1. ordered In0.5Ga0.5BAs2 (Cm): GGA-PBEsol bulk modulus B 90 GPa
2. PtRh4 (R-3m): PET-OMat-S (machine-learned potential) atomic volume 14.4 Å3/atom
3. LiPdPt2Sc4 (R-3m): r²SCAN atomic volume 17.9 Å3/atom
4. Mo6AlSi (P4/mmm): BLYP D(E) averaged from about 0.2 eV below to about 0.2 eV above EF 0.876 states/eV per atom